{"compound": "a-SiO2 with a surface OH coverage of 4.1 per nm²", "system": "reaction C2H2N3* + H* → triazole at a full inhibitor layer of 1,2,4-triazole (bound by triazole + OH* → C2H2N3* + H2O; 3.4 per nm²), 1.45 nm² cell", "method": "transition-state theory on rev-vdW-DF2//r²SCAN+rVV10", "remark": "r2SCAN+rVV10 missed its lab check on layers' densities and losses; a lower path may exist; one patch of a glass that a learned potential made; the adsorbed product is no minimum; the loss may only thin the layer; the products lie above the transition state; the slab has a lower form", "log10 of the net rate per site in s⁻¹ at 150 °C, ignoring competing reactions": -3.6, "log10 of the net rate per site in s⁻¹ at 250 °C, ignoring competing reactions": 0.4, "log10 of the net rate per site in s⁻¹ at 350 °C, ignoring competing reactions": 3.2, "log10 of the net rate per site in s⁻¹ at 450 °C, ignoring competing reactions": 5.1}
{"compound": "hydroxylated monoclinic HfO2(001) slab carrying 7.6 bridging OH groups per square nanometer", "system": "band of the O-H stretch of hydrogen-bonded OH bonded to two Hf (3 modes per cell) at the reacting site before the step O-H* + HfCl4 → O-HfCl3* + HCl, 1.1 nm² cell", "method": "PBEsol", "remark": "not checked against measurements", "surface-normal component of the infrared intensity per cell [km/mol]": 7.4}